Calculated properties

Formula	Symmetry	Functional	Result
MgAu6	P4/mmm	DFT-r2SCAN	EFG tensor eigenvalue V_zz for Mg -0.20 ×10²¹ V/m²; magnesium electric field gradient (EFG) asymmetry parameter 0.00; modulus of the magnesium nuclear quadrupole coupling e²Qq/h 0.956 MHz; highest nuclear quadrupole resonance frequency of magnesium 0.287 MHz
CaNbNi10	Pmmm	DFT-r2SCAN	bare plasma frequency ω_pl 3.41 eV; r.m.s. Fermi speed 2.69 ×10⁵ m/s; product of resistivity and mean free path 12.8 ×10⁻¹⁶ Ω m²; lowest Drude plasma frequency 2.74 eV; Drude plasma energy (maximum over directions) 3.99 eV; product of bulk resistivity and mean free path (ρ_0λ) along the optimal axis 9.40 ×10⁻¹⁶ Ω m²